Computed values

## the gas-phase ligand exchange Ir(acac)(cod) + Al(CH3)3 → Ir(CH3)(cod) + Al(acac)(CH3)2, acac: acetylacetonate, cod: 1,5-cyclooctadiene
ωB97X-D3(BJ) results
Al-O distance (new bond in the second product): 1.85 Å
Al-O Mayer bond order (new bond in the second product): 1.34
Hirshfeld charge on the Al in the second product: 0.50 e

## Al3Ir (P63/mmc, #194), freestanding 0.95-nm-diameter nanowire oriented along the [2-1-10] direction, 20-atom Al15Ir5 repeat unit, axial transport at 300 K
r2SCAN meta-GGA results
remark: not checked against measurements; another spin state competes
ballistic conductance (Fermi level shifted by -0.2 eV): 3.46 G₀
ballistic conductance (Fermi level shifted by -0.1 eV): 3.94 G₀
ballistic conductance (Fermi level shifted by +0.1 eV): 3.76 G₀
ballistic conductance (Fermi level shifted by +0.2 eV): 3.21 G₀

## vacuum-separated HfO2 (010) slab containing 6 cation planes and constructed from the non-centrosymmetric orthorhombic structure (space group Pca2_1), bulk P along [001], 1 surface oxygen per face per 26 Å² cell replaced, each by 2 chlorine atoms
r2SCAN on r2SCAN+rVV10 geometries results
remark: not checked against measurements; the bare film is only metastable
energy change from the bare film (per O replaced by 2 Cl, taking up HCl and giving off H2O, negative if favorable): -1.394 eV

## breakdown of RuCl2(CO)3* into RuCl2(CO)2* and CO* on an Ru(0001) surface carrying a preadsorbed Zn layer of 15.7 atoms per nm², surface cell area 1.02 nm²
rev-vdW-DF2 results
Ru-C distance in the transition state (breaking bond): 3.01 Å
magnitude of the transition state's imaginary frequency (rigid slab): 74 cm-1
net Bader charge on the adsorbate in the transition state: -1.27 e
zero-point correction to the forward barrier: -0.06 eV

## reaction Al(CH3)3* → Al(CH3)2* + CH3* on Al-terminated γ-TiAl(110) precovered with 4.4 N(CH3)2 per nm², surface cell area 1.37 nm²
rev-vdW-DF2 results
remark: this method missed its lab check on clean surfaces' barriers; the layer rearranges into a higher form than its reference, and a lower one may exist; the saddle has no imaginary mode on a rigid slab
reverse activation barrier from the separately adsorbed products: 1.36 eV

## β-Si3N4(0001) with 6.0 NH2 and 6.0 NH per nm², intact adsorbed Hf(OtBu)4, coverage 0.67 per nm²
r2SCAN on r2SCAN+rVV10 geometries results
shift of the vacuum level by the adsorbate (relative to the adsorbate-free surface): -0.35 eV

## fluorinated anatase TiO2(101), with 5.2 terminal F and 5.2 bridging F per nm², surface Ti atom (bonded to 4 O and F, and to I of the adsorbate; 1.7 Å below the adsorbate-free surface's top heavy atom) beside reacted SiH2I2 (split into FH2ISi (with F from the slab, with no bond to the surface) and I (on Ti)), coverage 0.86 per nm²
r2SCAN ΔSCF on r2SCAN+rVV10 geometries results
remark: its lab check passed, but had no case like this; its calibration, in a metal, may not carry over; other products may be lower; less sure, as electrons probably drifted into a level that the hole pulls down; less sure for a transition metal in a compound
core-level Ti 2p3/2 binding energy (from the vacuum level of the adsorbate-free surface, calibrated to one measured line): 464.72 eV

## bare Cu(100), surface Cu atom (bonded to H and 8 Cu; level with the adsorbate-free surface's top heavy atom; one of 4 alike) beside reacted HBr (split into Br (on Cu) and H (on Cu)), coverage 0.99 per nm²
r2SCAN+rVV10 results
remark: other products may be lower
bond length Cu-H: 1.86 Å
shortest bond length Cu-Cu: 2.45 Å
longest bond length Cu-Cu: 2.53 Å

## Ir (Fm-3m, #225), isolated 3.11 nm thick (111) slab, 14 atomic planes, ordered array of 7.8 F adatoms per nm² on the upper surface, at 300 K, current flow in the [10-1] direction, resolved by projecting onto atom-centered spheres
r2SCAN meta-GGA results
share of the ballistic conductance (layer 12 from the top): 6.4 %
share of the ballistic conductance (layer 13 from the top): 7.8 %
share of the ballistic conductance (layer 14 from the top): 9.1 %

## V_O + H near the interface of o-Hf0.5Zr0.5O2(100) on amorphous SiO2, orthorhombic Hf0.5Zr0.5O2 side, distance to interface 1 = 3.0 Å
HSE06 hybrid DFT results
remark: one site in one model; the passivant doesn't stay bonded at the defect
net spin moment (charge state +2): 1 μB
length of the H atom's shortest bond, to O (charge state +2): 0.969 Å
intrinsic atomic orbital (IAO) charge of the H atom (charge state +2): 0.33 e
largest Hirshfeld spin of one atom, on Hf (charge state +2): 0.28 μB

## O vacancy close to the SiO2/GaN interface for the two polar orientations of GaN, 6.1 Å into the amorphous SiO2 from interface 1, the Ga face, (0001), of GaN against SiO2, total charge 0, reaction: Si-Si + H2 → Si-H + H-Si
r2SCAN+rVV10 results
remark: one path at one site in one model; may include a change elsewhere in the stack; not checked against measurements
energy of the initial state relative to the neutral site alone and H2 in the gas: -0.06 eV
energy of the transition state relative to the neutral site alone and H2 in the gas: 1.95 eV
energy of the final state relative to the neutral site alone and H2 in the gas: -1.79 eV

## cleavage of the Si–O bond in Si(OH)F2-OH by aqueous HF, associative alternative to the lowest reaction path identified, at 1 M etchant with 3 more explicit waters
r2SCAN-D4/SMD//B3LYP-D4 results
remark: this method missed its lab check; the vibrations don't confirm a saddle
Gibbs energy barrier at 25 °C (largest rise from the reactants or any minimum reached first): 35.9 kJ/mol

## vacuum-separated ZrO2 (111) slab containing 6 cation planes and constructed from the non-centrosymmetric orthorhombic structure (space group Pca2_1), polar axis c, 1 OH⁻ on the positive face and 1 H⁺ on the negative face, with 2 La for Zr and 1 O vacancy per 46 Å² cell, dopants in the outermost cation layer at the positive face
LDA on r2SCAN+rVV10 geometries results
remark: not checked against measurements
solution energy (taking up hexagonal La2O3 and giving off monoclinic ZrO2): -1.168 eV per La

## [Ru(C6H5O7)(H2O)3]/[Ru(C6H5O7)(H2O)3]⁻ couple in aqueous solution, ligand, in any protonation state: citrate
ωB97M-V/SMD//B3LYP-D4 with no outer waters and a literature proton hydration energy results
remark: this method missed its lab check; the method's mean absolute error on like measurements is 0.49 V
standard reduction potential vs SHE: -0.01 V

## gas-phase protolysis Ir(cod)Cp + HI → Ir(cod)I + CpH, cod: 1,5-cyclooctadiene
ωB97X-D3(BJ) results
Ir-C distance (reacting bond in the first reactant): 2.19 Å
Ir-C Mayer bond order (reacting bond in the first reactant): 1.99
Hirshfeld charge on the Ir in the first reactant: 0.19 e
H-I distance (reacting bond in the second reactant): 1.61 Å
H-I Mayer bond order (reacting bond in the second reactant): 0.99

## amorphous Ga-Zn oxide (Ga:Zn = 1:1), O atom (bonded to 2 Ga and 1 Zn; 2.97 Å from the defect) at an O vacancy holding one H (charge -1; as H on metal; the missing O was bonded to 2 Ga and 1 Zn; nearest metals Zn at 1.7 Å, Ga at 1.9 Å, Zn at 2.5 Å, Zn at 3.0 Å and Ga at 3.1 Å)
LAK on r2SCAN geometries results
remark: such values missed their lab check; a learned potential made the glass; metals trap two of the electrons; includes a lasting rearrangement of the glass
quadrupole coupling C_Q of ¹⁷O: 4.41 MHz

## *NiCl2 + *Al → *AlCl + *NiCl on Ni(111)
rev-vdW-DF2 results
remark: this method missed its lab check; the saddle is only one stage's, and another may be higher; a lower minimum lies just before the saddle; DFT didn't follow the whole path; the top lies below the separated reactants or products
activation barrier from the separately adsorbed reactants: -0.14 eV

## acid hydrolysis of the Sn–N bond by aqueous H3O⁺ in the SnF3-NHSn(OH)3 cluster model of an oxidized tin nitride surface, 1 M etchant, +3 explicit H2O, hydrolytic cleavage
ωB97M-V/SMD//B3LYP-D4 results
remark: this method missed its lab check; the change with temperature is unreliable; the metal has fewer neighbors than in many solids, so may react far more easily than its film; the metal may hold too few waters; ωB97M-V's barriers on metals are below measured ones; forms with a further bridge, which can be much lower, were left out
Gibbs energy barrier at 80 °C (largest rise from the reactants or any minimum reached first): 89.7 kJ/mol
log10 of the Eyring rate per bond in s⁻¹ (80 °C, 1 mol/L of etchant): -0.4
Gibbs energy barrier at 160 °C (largest rise from the reactants or any minimum reached first): 90.2 kJ/mol
log10 of the Eyring rate per bond in s⁻¹ (160 °C, 1 mol/L of etchant): 2.1

## ZrB2 (P6/mmm, #191), Ga impurity, chemical-potential range limited by precipitation of the pure elements or by vacancies forming spontaneously, without other compounds as competing phases
PBEsol on r2SCAN geometries results
remark: the same calculation in r2SCAN missed its lab check; may not be converged with the cell's size; this route is in doubt
equilibrium activation energy of diffusion by Zr vacancies, from its most stable site (Zr-rich): 14.13 eV
equilibrium activation energy of diffusion by Zr vacancies, from its most stable site (B-rich): 6.95 eV

## corundum (Al2O3), C-vacancy pair (CAl–VAl), charge 0, spin 1, about C1 symmetry, nucleus: C with 3 O at 1.28 to 1.29 Å, part of the defect, 6.87 Å from the atom with the most spin
PBEsol on HSE06 geometries results
remark: the ground state is unsure
isotropic ¹³C hyperfine coupling a: -0.07 MHz
axial ¹³C hyperfine coupling b (A∥ = a + 2b): 0.24 MHz
net spin on the atom (in its Voronoi cell): 0.000 electrons

## beta-Ga2O3 (C2/m, #12), S-vacancy pair (SO–VGa), Ga site: 4-fold O coordination, mean distance 1.84 Å, O site: 3-fold Ga coordination, mean distance 1.91 Å, net moment 0 μB (q = -1) and 1 μB (q = -2), metastable geometry for q = -1
DD-r2SCAN results
remark: the same atoms are lower as another defect; one charge is never the lowest (negative U)
mass-weighted displacement ΔQ between the charge states (-1/-2): 5.24 amu^½ Å
largest displacement of an atom between the charge states (-1/-2): 0.79 Å

## elementary step *SiHF → *SiF + *H on the Ni/Si-terminated (010) facet of NiSi in the cell setting with b < a < c
r2SCAN+rVV10//rev-vdW-DF2 results
remark: not checked against measurements
reaction energy (each species adsorbed separately): -0.27 eV

## amorphous indium gallium zinc oxide with an atomic ratio of In:Ga:Zn = 1:3:6, O atom (bonded to 4 Zn; 3.63 Å from the defect) at an O vacancy with one H 3.7 Å away (charge -1; as H on metal; the missing O was bonded to 1 Ga and 3 Zn; the metals nearest to the vacant site are Ga at 1.3 Å, Ga at 1.7 Å, Zn at 2.3 Å, Zn at 3.3 Å and Zn at 3.4 Å)
LAK on r2SCAN geometries results
remark: such values missed their lab check; a learned potential made the glass; metals trap two of the electrons, and in HSE06 such forms are almost never as stable as charge +1
quadrupole coupling C_Q of ¹⁷O: 2.22 MHz

## Al(CH3)ClI* → Al(CH3)I* + Cl*, Al/Cu-terminated θ-CuAl2(101)
RPBE//rev-vdW-DF2 results
activation barrier from the adsorbed reactant: 0.05 eV
energy of the transition state relative to the gas-phase reactant: -0.65 eV

## intermediate in the aqueous cleavage of the Zn-O bond of Zn(OH)(H2O)2-OZn(OH)(H2O)2 (a cluster model of an oxide of In, Ga, Zn or Sn, such as IGZO or ITO) by Cl⁻, 3 further explicit waters, etchant at 1 mol/L, a path on which the metal first binds the new group; at this point: with the bond whole and a new group other than water on the metal
ωB97M-V/SMD//B3LYP-D4 results
Zn-Cl Wiberg bond order (new bond): 0.28

## aqueous cleavage of the Ge-O bond of Ge(GeH3)3-OH (a cluster model of germanium) by F⁻, with 3 extra explicit water molecules and 1 M etchant, via an associative route
LC-ωPBE-D3(BJ)/SMD//B3LYP-D4 results
remark: this method missed its lab check; rough, as its top isn't a saddle
log10 of the Eyring rate per bond in s⁻¹ (25 °C, 1 mol/L of etchant): -1.8

## O_N substitutional at an N dangling-bond site with two Si and one Ga neighbour, near a Si3N4/polar-face GaN interface, 1.4 Å into amorphous Si3N4 from interface 1 (Ga face, (0001), of GaN)
HSE06 hybrid DFT results
remark: one site in one model; the defect moves or rebonds away from this site; not checked against measurements
passivation reaction energy (negative if exothermic) exchanging atoms with O2 molecules and N2 molecules (Fermi level at mid-gap of GaN): -3.19 eV

## O interstitial near the amorphous HfO2/amorphous SiO2 interface, on the a-HfO2 side, 5.3 Å from interface 1, bonds: 2 O at charge +2, 3 Hf at charge -2
r2SCAN meta-GGA results
remark: one site in one model; a metastable level in HSE06; the defect moves or rebonds away from this site; not converged with the cell's size; the same calculation in HSE06 missed its lab check
transition level above valence band of amorphous HfO2 (0/-1): 1.37 eV

## ScF3(100) slab at its fivefold-coordinated site, reaction Sc* + NMe3(g) → Sc(NMe3)* at a top Sc atom (originally bonded to 5 F), 1.62 nm² surface cell
rev-vdW-DF2//r2SCAN+rVV10 results
remark: not checked against measurements; includes a rearrangement of the surface
reaction energy of the ligand's uptake: -1.52 eV

## clean RuAl(110) surface, ordered monolayer of the carboxylic acid C13H23F3O2 (R-COOH → RCOO* + ½ H2, R = 12,12,12-trifluorododecyl), grafting density 3.99 molecules/nm², 1 per simulation cell
BEEF-vdW on rev-vdW-DF2 geometries results
remark: this kind of calculation missed its lab check; r2SCAN+rVV10's magnetism here may be an artefact; such changes were mostly too negative
change in work function on coating: 0.26 eV

## gaseous Mg(NH2)(OtBu), name: amido(tert-butoxo)magnesium
binary-encounter-Bethe (BEB) theory on G0W0 levels//ωB97X-D3(BJ) results
remark: not checked against measurements
total electron-impact ionization cross section at 70 eV: 19.6 Å²
total electron-impact ionization cross section at 100 eV: 19.0 Å²
total electron-impact ionization cross section at 200 eV: 15.0 Å²
total electron-impact ionization cross section at 500 eV: 8.76 Å²
total electron-impact ionization cross section at 1000 eV: 5.30 Å²

## amorphous oxide of In and Ga in the atomic ratio 1:2, Ga atom (bonded to 4 O; 2.45 Å from the defect) at interstitial H (charge -1; as a hydroxyl; nearest metals Ga at 2.3 Å, Ga at 2.5 Å, Ga at 2.5 Å, Ga at 2.6 Å and In at 3.0 Å)
r2SCAN meta-GGA results
remark: not checked against measurements; a learned potential made the glass; metals trap two of the electrons, and in HSE06 such forms are almost never as stable as charge +1; includes a lasting rearrangement of the glass; without the cell's charged background, about 0.2 eV higher per unit of positive charge; with the core hole its sign may differ
initial-state Ga 1s binding-energy shift (relative to its element's mean in the defect-free film): -0.20 eV
initial-state Ga 1s binding-energy shift (relative to the same atom without the defect): 0.22 eV